DFT results

When Al4BaPbS8 (P422) is calculated with AM05, the ΔE_mix vs. P4/nbm BaAl2S4 and P4/nbm PbAl2S4 is 3.536 meV per atom.